[HSE06 hybrid DFT] SnAuPt6 [P4/mmm, #123], Ga substitutional on Au, 1 in 4: density of states within about 0.4 eV of the Fermi level = 0.660 states/eV per atom